Calculated properties

Task: estimate the PBEsol result for orthorhombic MgZn3STe3 in Pmm2.
Answer: incompressibility 50 GPa

Task: estimate the MS-PBEl result for Ga2AlNP2 in I-4m2 (-1.5% uniaxial strain along [001]).
Answer: theoretical band-gap energy 1.08 eV

Task: estimate the SevenNet-l3i5 (machine-learned potential) result for orthorhombic Mg2Al2O5 in Ima2 (remark: without LO-TO splitting).
Answer: maximum zone-center phonon frequency (no LO-TO splitting) 813 cm⁻¹

Q: What does PBEsol give for Cs2MoOF5 in I4mm?
A: The heat of formation is -2.69 eV atom⁻¹.